DFT results

At the ωB97M-V/SMD//B3LYP-D4 with no outer waters level, [Ca(H2PO4)(H2O)7]⁺ in aqueous solution (dodecahedral, singlet, ligand bound by 1 phosphoryl O, protonated at phosphoryl O ×2; ligand, in any protonation state: phosphate) shows an IAO charge on Ca of 1.76 e, a sum of IAO partial charges over the atoms of the H2PO4 ligand of -0.81 e, a mean IAO partial charge on the H₂O ligands of 0.01 e and a partial charge on the most positive H atom from intrinsic atomic orbital analysis of 0.435 e.
According to ωB97M-V/SMD//B3LYP-D4 with no outer waters, [Ca(C3H2O4)(H2O)7] in aqueous solution (square antiprismatic, singlet, ligand bound by 1 carboxyl O; ligand, in any protonation state: malonate) has an IAO charge on Ca of 1.75 e, an intrinsic atomic orbital charge on the malonate ligand of -1.73 e, a mean IAO partial charge on the H₂O ligands of 0.00 e and a partial charge on the most positive H atom from intrinsic atomic orbital analysis of 0.422 e.